Calculated properties

crystal	system	functional	remark	effective d<sub>33</sub> of a film clamped by its substrate, along the film normal [pm/V]
polar orthorhombic HfO<sub>2</sub> (space group 29) with a cation-site Sn fraction of 6.25%	Hf<sub>30</sub>Sn<sub>2</sub>O<sub>64</sub> SQS (one configuration), (001) film, in-plane strain 0% biaxial, single domain, long axis labelled 1, polarization axis labelled 3 with its sense taken from the fluorite parent	DFT-r2SCAN	not checked against measurements	-4.12
polar orthorhombic (Pca21) ZrO2 with Nd on 6.25% of the cation sites and compensating vacancies on 1.56% of the O sites	(111) film at -2% biaxial strain, one quasi-random Zr30Nd2O63 cell, single domain, axis 1 the long one and 3 along the polarization as counted from fluorite	DFT-PBEsol	not checked against measurements; functionals disagree widely	-4.61